First-principles data

DFT (LDA) gives the (1 0 0) Ba$_2$Ca$_5$ surface (space group C2/m) (19.7 Å thick film) (remark: doubtful: it includes the strain energy of another functional's geometry) a specific surface energy of 0.70 J/m2. DFT-PBEsol predicts that a 2D slab of ordered W$_{0.5}$Mo$_{0.5}$S$_2$ has an EA of 5.62 eV.